Calculated properties

1. alpha-GeTe in R3m, +1% uniaxial strain along [1-100], other dimensions held: LDA strain energy 0.884 meV/atom, longitudinal stress in uniaxial tension (+) or compression (−) 1.065 GPa
2. InAuNiSn in P3m1, no. 156, (11-20) biaxial strain, ε = +1.5%: PBEsol (remark: doubtful) strain energy 3.447 meV/atom
3. SnGe<sub>2</sub>Si<sub>5</sub> in P-42m, no. 111, ε_[001] = -1%, uniaxial: GFN1-xTB (tight binding) strain energy 0.500 meV/atom, longitudinal stress in uniaxial tension (+) or compression (−) -0.686 GPa
4. Mg<sub>3</sub>Sb<sub>2</sub> in P-3m1, no. 164, [0001] axis strained by +1.5%, remaining dimensions unchanged: LDA strain energy 1.416 meV/atom, longitudinal stress in uniaxial tension (+) or compression (−) 1.171 GPa
5. AlSiCN in P3m1, no. 156, (11-20) biaxial strain, ε = +3%: PET-OMAD-S+D3(BJ) (machine-learned potential) strain energy 25.70 meV/atom, avg. in-plane stress (+ = tension) 13.02 GPa
6. Pb2SeTe in R-3m, -1.5% biaxial strain in the (0001) plane: HISS+SOC strain energy 2.961 meV/atom, avg. in-plane stress (+ = tension) -0.947 GPa
7. MgCaO<sub>2</sub> in R-3m, no. 166, -2.4% biaxial strain parallel to (0001), zero out-of-plane strain: r2SCAN+D3(BJ) strain energy 14.60 meV/atom, avg. in-plane stress (+ = tension) -9.050 GPa
8. MoAs in P-6m2, no. 187, ε_[0001] = -3%, uniaxial: SevenNet-0 (machine-learned potential) strain energy 8.147 meV/atom, longitudinal stress in uniaxial tension (+) or compression (−) -5.484 GPa